| compound | space group | system | functional | remark | ΔE^f (q = -1, EF = Ev, hydrostatic, ΔV/V0 = +1.5%) [meV] | strain-induced shift in formation energy under +2% in-plane biaxial strain on (001), q = -1, EF = E_VBM [meV] | change in defect formation energy at +1% strain under uniaxial stress along [100], charge state -1, Fermi level at the VBM [meV] |
|---|---|---|---|---|---|---|---|
| anatase TiO₂ | #141 | Ni_Ti defect, in its lowest form at each charge | HSE06 | an unsure charge correction; the supercell may bias an open shell's anisotropy; not checked against measurements | 30 | -217 | -53 |